First-principles data

- KCaZnBr5 (C2/c): r2SCAN+rVV10 average QTAIM atomic volume of K 23.1 Å3, average QTAIM atomic volume of Ca 13.7 Å3, average QTAIM atomic volume of Zn 13.8 Å3, average QTAIM atomic volume of Br 41.9 Å3
- Fr2Hg3Po2 (C2/m): r2SCAN+rVV10 average QTAIM atomic volume of Fr 42.7 Å3, average QTAIM atomic volume of Hg 33.7 Å3, average QTAIM atomic volume of Po 52.0 Å3
- La2NiC4 (Ibam): DFT (r2SCAN) average QTAIM atomic volume of La 20.7 Å3, average QTAIM atomic volume of Ni 12.3 Å3, average QTAIM atomic volume of C 13.3 Å3
- Cr3PtP4 (Pm): DFT (r2SCAN) average QTAIM atomic volume of Cr 9.6 Å3, average QTAIM atomic volume of Pt 17.3 Å3, average QTAIM atomic volume of P 16.4 Å3